Simulation summary

Ni2Ru3Ir6 (P-1) / r2SCAN / DOS(E_F) (with SOC): 1.03 per eV per atom / atomisation energy per atom including spin-orbit effects: 5.97 eV per atom
tetragonal BiCu2LaO2Se2 (P4mm) / r2SCAN + spin-orbit coupling / spin splitting ΔE_VB: 0.00 meV / energy separation of the spin-split conduction bands: 41 meV / SOC-induced spin-splitting parameter α (conduction band): 0.94 eV Å
orthorhombic B3MoTi (Cmcm) / r2SCAN / K_0: 291 GPa
orthorhombic ClCsF2 (Pnnm) / r2SCAN shifted to the HSE06 gap / direct-transition absorption onset at α = 1 × 10⁴ cm⁻¹: 5.87 eV / theoretical absorption onset energy minus bandgap: 0.13 eV / direct-transition absorption onset at α = 10 × 10⁴ cm⁻¹: 7.49 eV / direct absorption coefficient at 589 nm: 0.00 per μm / ideal solar cell efficiency η (thickness L = 0.5 μm, direct absorption): 0.0 %
monoclinic Al2Pd5Pt5 (C2/m) / r2SCAN / unscreened intraband plasma energy: 4.46 eV / minimum Drude plasma frequency over polarization directions: 2.98 eV / quasi-static Q_LSPR (−ε_1/ε_2) at 633 nm: 0.65 / percentage of solar radiation absorbed by an opaque slab: 30 % / daylight transmittance of a 10 nm film: 23 % / spectral extent of optical hyperbolicity: 0.00 eV
orthorhombic MgRhSc (Pnma) / r2SCAN / theoretical band gap: 0.00 eV
tetragonal Be12Mo (I4/mmm) / r2SCAN / number of electrons in occupied 4d states per Mo atom: 5.2 / Mo 4d-band center vs. E_F (occupied states): -2.67 eV
tetragonal cadmium telluride (CdTe) (I4/m) / r2SCAN+rVV10 / average net Bader charge per Cd atom: 0.62 e / average net Bader charge per Te atom: -0.62 e
monoclinic KSb2 (C2/m) / r2SCAN+rVV10 / C44: 5.8 GPa / C55: 7.5 GPa / C66: 26.2 GPa / C15: 0.6 GPa / C25: 0.3 GPa / C35: 0.0 GPa
orthorhombic GePd3Se (Pmc21) / r2SCAN / spectral extent of optical hyperbolicity: 0.00 eV / average interband contribution to Im(ε) in the 800–2500 nm range: 39
tetragonal Ga2Po4Zn (P-42m) / r2SCAN+rVV10 / shortest Zn–Po distance: 2.73 Å / shortest Ga–Po distance: 2.74 Å
Cu3MnO6 (Cmmm) / r2SCAN+U / Im ε_inter at ħω = 0.5 eV: 1.5 / Im ε_inter at ħω = 0.75 eV: 5.5 / Im ε_inter at ħω = 1 eV: 9.9 / Im ε_inter at ħω = 1.25 eV: 9.8 / Im ε_inter at ħω = 1.5 eV: 14 / Im ε_inter at ħω = 2 eV: 11